| Compound | Space group | Case | Method | Remark | Result |
|---|---|---|---|---|---|
| ordered CuIn0.5Ga0.5Te2 | I-4 | electrons in the conduction band | r2SCAN+SOC | The undoped crystal's own electrons and holes change the coefficient by 10 μV/K or more up to 10¹⁸ per cm³ at 900 K, and the second set's often at heavier doping and lower temperature too. Those values hang on the gap, and on giving electrons and holes the same relaxation time. r2SCAN usually makes a gap too narrow. HSE06 gives these bands a gap of 1.00 eV | thermoelectric power at 600 K and a carrier density of 1e+18 cm⁻³ -326 uV/K; thermoelectric power at 600 K and a carrier density of 1e+19 cm⁻³ -204 uV/K; thermoelectric power at 600 K and a carrier density of 1e+20 cm⁻³ -144 uV/K |
| Sn(AsO4)F | Pnma | electrons | r2SCAN+SOC | - | thermoelectric power at 600 K and a carrier density of 1e+18 cm⁻³ -460 uV/K; thermoelectric power at 600 K and a carrier density of 1e+19 cm⁻³ -266 uV/K; thermoelectric power at 600 K and a carrier density of 1e+20 cm⁻³ -101 uV/K |
| γ-indium sesquiselenide | - | holes | r2SCAN+SOC | - | thermoelectric power at 600 K and a carrier density of 1e+18 cm⁻³ 662 uV/K; thermoelectric power at 600 K and a carrier density of 1e+19 cm⁻³ 465 uV/K; thermoelectric power at 600 K and a carrier density of 1e+20 cm⁻³ 273 uV/K; thermoelectric power at 600 K and a carrier density of 1e+21 cm⁻³ 104 uV/K |
| PrSF | P4/nmm | holes | HSE | - | thermoelectric power at 600 K and a carrier density of 1e+18 cm⁻³ 657 uV/K; thermoelectric power at 600 K and a carrier density of 1e+19 cm⁻³ 459 uV/K; thermoelectric power at 600 K and a carrier density of 1e+20 cm⁻³ 264 uV/K; thermoelectric power at 600 K and a carrier density of 1e+21 cm⁻³ 105 uV/K |
| Ba2YInSe5 | Cmc21 | electrons in the conduction band | HSE06+SOC | - | thermoelectric power at 600 K and a carrier density of 1e+18 cm⁻³ -426 uV/K; thermoelectric power at 600 K and a carrier density of 1e+19 cm⁻³ -236 uV/K; thermoelectric power at 600 K and a carrier density of 1e+20 cm⁻³ -97 uV/K |
| Ca2P2O7 | P21/c | holes | r2SCAN+SOC | The holes are so heavy that they may hop rather than move in bands, which the calculation assumes | thermoelectric power at 600 K and a carrier density of 1e+18 cm⁻³ 808 uV/K; thermoelectric power at 600 K and a carrier density of 1e+19 cm⁻³ 610 uV/K; thermoelectric power at 600 K and a carrier density of 1e+20 cm⁻³ 412 uV/K; thermoelectric power at 600 K and a carrier density of 1e+21 cm⁻³ 212 uV/K |
| Sr7Zr(BO3)6 | R-3 | electrons | HSE06+SOC | - | thermoelectric power at 600 K and a carrier density of 1e+18 cm⁻³ -628 uV/K; thermoelectric power at 600 K and a carrier density of 1e+19 cm⁻³ -430 uV/K; thermoelectric power at 600 K and a carrier density of 1e+20 cm⁻³ -238 uV/K; thermoelectric power at 600 K and a carrier density of 1e+21 cm⁻³ -77 uV/K |
| SrSi7P10 | P1 | electrons | r2SCAN+SOC | The undoped crystal's own electrons and holes change the coefficient by 10 μV/K or more up to 10¹⁸ per cm³ at 900 K, and the second set's often at heavier doping and lower temperature too. Those values hang on the gap, and on giving electrons and holes the same relaxation time. r2SCAN usually makes a gap too narrow. HSE06 gives these bands a gap of 1.36 eV | thermoelectric power at 600 K and a carrier density of 1e+18 cm⁻³ -558 uV/K; thermoelectric power at 600 K and a carrier density of 1e+19 cm⁻³ -364 uV/K; thermoelectric power at 600 K and a carrier density of 1e+20 cm⁻³ -193 uV/K; thermoelectric power at 600 K and a carrier density of 1e+21 cm⁻³ -74 uV/K |
| K2Sn(NH2)6 | R-3 | electrons | HSE06+SOC | - | thermoelectric power at 600 K and a carrier density of 1e+18 cm⁻³ -482 uV/K; thermoelectric power at 600 K and a carrier density of 1e+19 cm⁻³ -287 uV/K; thermoelectric power at 600 K and a carrier density of 1e+20 cm⁻³ -116 uV/K |
| Ba3Cu2Sc2O5S2 | I4/mmm | holes | r2SCAN+SOC | - | thermoelectric power at 600 K and a carrier density of 1e+18 cm⁻³ 677 uV/K; thermoelectric power at 600 K and a carrier density of 1e+19 cm⁻³ 479 uV/K; thermoelectric power at 600 K and a carrier density of 1e+20 cm⁻³ 281 uV/K; thermoelectric power at 600 K and a carrier density of 1e+21 cm⁻³ 91 uV/K |
| CaCuScTe2Se | Cmcm | electrons in the conduction band | r2SCAN+SOC | The undoped crystal's own electrons and holes change the coefficient by 10 μV/K or more up to 10¹⁸ per cm³ at 600 K and up to 10¹⁹ at 900 K, and the second set's often at heavier doping and lower temperature too. Those values, of which some even have their sign reversed, hang on the gap, and on giving electrons and holes the same relaxation time. r2SCAN usually makes a gap too narrow. HSE06 gives these bands a gap of 0.84 eV | thermoelectric power at 600 K and a carrier density of 1e+18 cm⁻³ -284 uV/K; thermoelectric power at 600 K and a carrier density of 1e+19 cm⁻³ -347 uV/K; thermoelectric power at 600 K and a carrier density of 1e+20 cm⁻³ -174 uV/K; thermoelectric power at 600 K and a carrier density of 1e+21 cm⁻³ -67 uV/K |
| SrTeO3·H2O | P21/c | holes | HSE06+SOC | The holes are so heavy that they may hop rather than move in bands, which the calculation assumes | thermoelectric power at 600 K and a carrier density of 1e+18 cm⁻³ 753 uV/K; thermoelectric power at 600 K and a carrier density of 1e+19 cm⁻³ 555 uV/K; thermoelectric power at 600 K and a carrier density of 1e+20 cm⁻³ 357 uV/K; thermoelectric power at 600 K and a carrier density of 1e+21 cm⁻³ 164 uV/K |
| In7Te10 | R32 | electrons | r2SCAN+SOC | The undoped crystal's own electrons and holes change the coefficient by 10 μV/K or more up to 10¹⁸ per cm³ at 900 K, and the second set's often at heavier doping and lower temperature too. Those values hang on the gap, and on giving electrons and holes the same relaxation time. r2SCAN usually makes a gap too narrow. In the DFT code and without spin-orbit coupling, HSE06 gives these bands a gap of 1.72 eV | thermoelectric power at 600 K and a carrier density of 1e+18 cm⁻³ -676 uV/K; thermoelectric power at 600 K and a carrier density of 1e+19 cm⁻³ -478 uV/K; thermoelectric power at 600 K and a carrier density of 1e+20 cm⁻³ -280 uV/K; thermoelectric power at 600 K and a carrier density of 1e+21 cm⁻³ -87 uV/K |
| SrYCuTeS2 | Cmcm | electrons in the conduction band | HSE06+SOC | - | thermoelectric power at 600 K and a carrier density of 1e+18 cm⁻³ -553 uV/K; thermoelectric power at 600 K and a carrier density of 1e+19 cm⁻³ -356 uV/K; thermoelectric power at 600 K and a carrier density of 1e+20 cm⁻³ -170 uV/K; thermoelectric power at 600 K and a carrier density of 1e+21 cm⁻³ -47 uV/K |
| Ba2PO3N | Pnma | electrons | r2SCAN+SOC | - | thermoelectric power at 600 K and a carrier density of 1e+18 cm⁻³ -686 uV/K; thermoelectric power at 600 K and a carrier density of 1e+19 cm⁻³ -488 uV/K; thermoelectric power at 600 K and a carrier density of 1e+20 cm⁻³ -292 uV/K; thermoelectric power at 600 K and a carrier density of 1e+21 cm⁻³ -114 uV/K |
| PrAgPb | P63mc | holes | r2SCAN+SOC | The undoped crystal's own electrons and holes change the coefficient by 10 μV/K or more up to 10²⁰ per cm³ at 300 K, up to 10²⁰ at 600 K and up to 10²⁰ at 900 K, and the second set's often at heavier doping and lower temperature too. Those values, of which some even have their sign reversed, hang on the overlap, and on giving electrons and holes the same relaxation time. r2SCAN can close a real gap. In the DFT code and without spin-orbit coupling, HSE06 gives these bands no gap | thermoelectric power at 600 K and a carrier density of 1e+18 cm⁻³ -33 uV/K; thermoelectric power at 600 K and a carrier density of 1e+19 cm⁻³ -32 uV/K; thermoelectric power at 600 K and a carrier density of 1e+20 cm⁻³ -26 uV/K; thermoelectric power at 600 K and a carrier density of 1e+21 cm⁻³ 30 uV/K |
| alpha-Bi(SeO3)Cl | - | electrons in the conduction band | HSE06+SOC | - | thermoelectric power at 600 K and a carrier density of 1e+18 cm⁻³ -723 uV/K; thermoelectric power at 600 K and a carrier density of 1e+19 cm⁻³ -525 uV/K; thermoelectric power at 600 K and a carrier density of 1e+20 cm⁻³ -329 uV/K; thermoelectric power at 600 K and a carrier density of 1e+21 cm⁻³ -144 uV/K |
| Rb2LiAlBi2 | Ibam | electrons | HSE06+SOC | - | thermoelectric power at 600 K and a carrier density of 1e+18 cm⁻³ -350 uV/K; thermoelectric power at 600 K and a carrier density of 1e+19 cm⁻³ -209 uV/K; thermoelectric power at 600 K and a carrier density of 1e+20 cm⁻³ -181 uV/K; thermoelectric power at 600 K and a carrier density of 1e+21 cm⁻³ -114 uV/K |
| LiBr·H2O | Cmcm | electrons | HSE06+SOC | - | thermoelectric power at 600 K and a carrier density of 1e+18 cm⁻³ -462 uV/K; thermoelectric power at 600 K and a carrier density of 1e+19 cm⁻³ -268 uV/K; thermoelectric power at 600 K and a carrier density of 1e+20 cm⁻³ -103 uV/K |
| YRh3Si2 | Imma | holes | r2SCAN+SOC | The undoped crystal's own electrons and holes change the coefficient by 10 μV/K or more up to 10²¹ per cm³ at 300 K, up to 10²¹ at 600 K and up to 10²¹ at 900 K, and the second set's often at heavier doping and lower temperature too. Those values hang on the overlap, and on giving electrons and holes the same relaxation time | thermoelectric power at 600 K and a carrier density of 1e+18 cm⁻³ 14 uV/K; thermoelectric power at 600 K and a carrier density of 1e+19 cm⁻³ 14 uV/K; thermoelectric power at 600 K and a carrier density of 1e+20 cm⁻³ 14 uV/K; thermoelectric power at 600 K and a carrier density of 1e+21 cm⁻³ 15 uV/K |
| samarium monobismuthide (SmBi) | Fm-3m | electrons in the conduction band | HSE | - | thermoelectric power at 600 K and a carrier density of 1e+18 cm⁻³ -8 uV/K; thermoelectric power at 600 K and a carrier density of 1e+19 cm⁻³ -8 uV/K; thermoelectric power at 600 K and a carrier density of 1e+20 cm⁻³ -9 uV/K; thermoelectric power at 600 K and a carrier density of 1e+21 cm⁻³ -16 uV/K |
| β-tellurium(I) iodide | - | electrons in the conduction band | HSE06+SOC | - | thermoelectric power at 600 K and a carrier density of 1e+18 cm⁻³ -567 uV/K; thermoelectric power at 600 K and a carrier density of 1e+19 cm⁻³ -369 uV/K; thermoelectric power at 600 K and a carrier density of 1e+20 cm⁻³ -176 uV/K; thermoelectric power at 600 K and a carrier density of 1e+21 cm⁻³ -38 uV/K |
| InSb3S6 | P21/m | holes | r2SCAN+SOC | The undoped crystal's own electrons and holes change the coefficient by 10 μV/K or more up to 10¹⁸ per cm³ at 900 K, and the second set's often at heavier doping and lower temperature too. Those values hang on the gap, and on giving electrons and holes the same relaxation time. r2SCAN usually makes a gap too narrow. HSE06 gives these bands a gap of 1.72 eV | thermoelectric power at 600 K and a carrier density of 1e+18 cm⁻³ 689 uV/K; thermoelectric power at 600 K and a carrier density of 1e+19 cm⁻³ 491 uV/K; thermoelectric power at 600 K and a carrier density of 1e+20 cm⁻³ 294 uV/K; thermoelectric power at 600 K and a carrier density of 1e+21 cm⁻³ 111 uV/K |
| gold monofluoride (AuF) | P21/m | electrons in the conduction band | HSE06+SOC | - | thermoelectric power at 600 K and a carrier density of 1e+18 cm⁻³ 130 uV/K; thermoelectric power at 600 K and a carrier density of 1e+19 cm⁻³ 13 uV/K; thermoelectric power at 600 K and a carrier density of 1e+20 cm⁻³ -277 uV/K; thermoelectric power at 600 K and a carrier density of 1e+21 cm⁻³ -138 uV/K |